crystal; symmetry; functional; result
orthorhombic Br5Ca6Cl7; #38; r2SCAN + SOC; "spin splitting of the valence band 0.00 meV; valence-band spin-splitting coefficient α 0.05 eV Å; conduction band spin-splitting energy 0.00 meV"
TlI3; Pnma; r2SCAN + SOC; "spin splitting of the valence band 0.00 meV; valence-band spin-splitting coefficient α 0.00 eV Å; conduction band spin-splitting energy 0.00 meV; spin-splitting strength α in the conduction band 0.00 eV Å"